[DFT (PBEsol)] Hf2CN (P4/mmm), B substituting for C, 25% B: density of electronic states g(E) within roughly 0.4 eV on either side of the Fermi level = 0.227 states/eV per atom
[DFT (PBEsol)] ordered PtGe0.5Si0.5 (Pmc21, orthorhombic), neutral Pt vacancy defect (next to 4 Ge, 4 Pt and 2 Si), 32 atoms per supercell: density of electronic states g(E) within roughly 0.4 eV on either side of the Fermi level = 0.258 states/eV per atom
[SCAN] strontium titanium ruthenium oxide (Sr2TiRuO6) (P4/mmm, tetragonal), O-site N (next to 2 Ru), dopant: N, 16.7%: density of electronic states g(E) within roughly 0.4 eV on either side of the Fermi level = 0.271 states/eV per atom
[DFT (PBEsol)] Au-Na compound Au2Na (Fd-3m, cubic), neutral Au vacancy defect, 24 atoms per supercell: density of electronic states g(E) within roughly 0.4 eV on either side of the Fermi level = 0.260 states/eV per atom
[DFT (PBE)] Si8GeCSn6 (Amm2, orthorhombic): density of electronic states g(E) within roughly 0.4 eV on either side of the Fermi level = 0.163 states/eV per atom, alloy formation enthalpy from the Pmm2 parent compounds Si4GeSn3 and Si4CSn3 = -6.450 meV atom⁻¹
[DFT-LDA] niobium tungsten oxide (Nb3WO8) (C2/m, monoclinic): density of electronic states g(E) within roughly 0.4 eV on either side of the Fermi level = 0.449 states/eV per atom
[r2SCAN meta-GGA] ZrV2CN2 (P3m1, trigonal), N-site S (next to 3 V and 3 Zr), dopant: S, 12.5%: density of electronic states g(E) within roughly 0.4 eV on either side of the Fermi level = 0.439 states/eV per atom
[vdW-DF-cx] niobium tungsten molybdenum sulfide (NbW2MoS8) (P3m1, trigonal): density of electronic states g(E) within roughly 0.4 eV on either side of the Fermi level = 0.201 states/eV per atom
[rSCAN] TaNbP2 (P-6m2): density of electronic states g(E) within roughly 0.4 eV on either side of the Fermi level = 0.208 states/eV per atom
[DFT (PBEsol)] AgVOSe (Pmm2), N substituting for O, 25% N: density of electronic states g(E) within roughly 0.4 eV on either side of the Fermi level = 0.486 states/eV per atom, spin polarisation of the electronic states near the Fermi level = 53.41 %, net μ_spin per cell = 6.781 Bohr magnetons, largest on-site spin moment = 1.740 Bohr magnetons
[DFT (PBEsol)] ZnSiS3, 2D form: density of electronic states g(E) within roughly 0.4 eV on either side of the Fermi level = 0.234 states/eV per atom
[DFT (PBEsol)] pyrite-type RhSe2: density of electronic states g(E) within roughly 0.4 eV on either side of the Fermi level = 0.659 states/eV per atom
[DFT (PBE)] zirconium aluminum boride (ZrAlB4) (Pmmm, orthorhombic), +1% biaxial strain in the (001) plane ({10-10} of the parent hexagonal lattice): density of electronic states g(E) within roughly 0.4 eV on either side of the Fermi level = 0.179 states/eV per atom
[DFT (PBEsol)] Ru-Rh compound Ru3Rh (Pm-3m, cubic): density of electronic states g(E) within roughly 0.4 eV on either side of the Fermi level = 1.018 states/eV per atom, modulus of rigidity (Hill average) = 220.1 GPa, aggregate Young's modulus Y (VRH) = 541.5 GPa, highest Γ-point phonon frequency of the simulation cell = 181.9 cm^-1, νH = 0.230, polycrystalline longitudinal sound velocity = 7.058 km s⁻¹
[DFT-LDA] PdCoNi (P3m1): density of electronic states g(E) within roughly 0.4 eV on either side of the Fermi level = 1.239 states/eV per atom, spin polarisation of the electronic states near the Fermi level = -63.66 %, largest on-site spin moment = 1.747 Bohr magnetons
[SCAN] Ag-Cu compound AgCu2 (P-3m1, trigonal) (remark: doubtful): density of electronic states g(E) within roughly 0.4 eV on either side of the Fermi level = 0.286 states/eV per atom